crystal & space group & system & method & result \\
\hline
SrPtCuAl5 & Imm2 & - & HSE & density of states within about 0.2 eV of the Fermi level 0.231 states/eV per atom \\
lanthanum osmium germanide (LaOsGe$_{3}$) & I4mm, No. 107 & (100) surface, 4.4-Å-thick slab & HSE & density of states within about 0.2 eV of the Fermi level 0.372 states/eV per atom \\
intermetallic HfTiBi(100) slab & Pnma, No. 62 & 10.9-Å-thick slab & rev-vdW-DF2 & density of states within about 0.2 eV of the Fermi level 0.954 states/eV per atom \\
magnesium silicide (Mg$_{3}$Si$_{2}$) & - & film with its surfaces parallel to the (100) planes, roughly 8 Å in thickness, outermost Mg sites occupied by Li & GGA-PBEsol & density of states within about 0.2 eV of the Fermi level 0.345 states/eV per atom \\
Mn2VS4 & C2/m & (001) surface, 10.4 Å film & HSE & density of states within about 0.2 eV of the Fermi level 0.212 states/eV per atom; spin polarisation near the Fermi level 100 %; largest spin moment on one atom 4.322 μB \\
Ta3Mo & P4/nmm & (100) surface, 9.7 Å film & r²SCAN & density of states within about 0.2 eV of the Fermi level 1.146 states/eV per atom \\
intermetallic GdCd$_{3}$ & P6$_{3}$/mmc, No. 194 & - & PBEsol+SOC & density of states within about 0.2 eV of the Fermi level 0.792 states/eV per atom; largest spin moment on one atom 6.802 μB; largest orbital moment on one atom, in size 0.075 μB \\
intermetallic Ta$_{3}$Pt$_{4}$(110) slab & I4/mmm, No. 139 & 9.5-Å-thick slab & r²SCAN+SOC & density of states within about 0.2 eV of the Fermi level 0.546 states/eV per atom \\
intermetallic NiAl$_{5}$(110) slab & P4/mmm, No. 123 & 9.9-Å-thick slab & HSE & density of states within about 0.2 eV of the Fermi level 0.337 states/eV per atom \\
intermetallic PdAgSn$_{2}$ & - & film with its surfaces parallel to the (11$\bar{2}$0) planes, roughly 10 Å in thickness, outermost Sn sites occupied by Bi & HSEsol & density of states within about 0.2 eV of the Fermi level 0.324 states/eV per atom \\
lutetium iron silicide (LuFe$_{2}$Si$_{2}$) & I4/mmm, No. 139 & (100) surface, 7.7-Å-thick slab & HSE12s & density of states within about 0.2 eV of the Fermi level 0.351 states/eV per atom; spin polarisation near the Fermi level -5.22 %; largest spin moment on one atom 2.910 μB \\
Mg8La & I4/mmm & (110) surface, 13.6 Å film & r²SCAN & density of states within about 0.2 eV of the Fermi level 0.597 states/eV per atom \\